Simulation summary

O vacancy near the SiO2/polar-GaN interfaces, 1.1 Å into the amorphous SiO2 from interface 2, the N face, (000-1), of GaN against SiO2, total charge 0, reaction: Si-Si + HF → Si-F + H-Si
functional: hybrid DFT (HSE06)
remark: one path at one site in one model; not checked against measurements
energy of the final state relative to the initial state: 0.15 eV

gaseous SiF3(iPr-amd), name: (N,N'-diisopropylacetamidinato)trifluorosilane
functional: G0W0@ωB97X-D3(BJ)//ωB97X-D3(BJ)
ionization energy of occupied level 7, counted from the highest, degenerate levels grouped: 13.2 eV
ionization energy of occupied level 8, counted from the highest, degenerate levels grouped: 13.4 eV
ionization energy of occupied level 9, counted from the highest, degenerate levels grouped: 13.6 eV
ionization energy of occupied level 10, counted from the highest, degenerate levels grouped: 13.9 eV
ionization energy of occupied level 11, counted from the highest, degenerate levels grouped: 13.9 eV
ionization energy of occupied level 12, counted from the highest, degenerate levels grouped: 14.5 eV